Computed values

At the HSE06 + transition-state theory with r2SCAN prefactors level, H interstitial in low-density amorphous InGaZnO4 (5.53 g/cm³) (mean over samples) (remark: a learned potential made the glass; the activation energy is too high, to judge by measurements) shows a log₁₀(D / cm² s⁻¹) at 100 °C for E_F = E_CBM, including trapping at q = -1 of -18.6.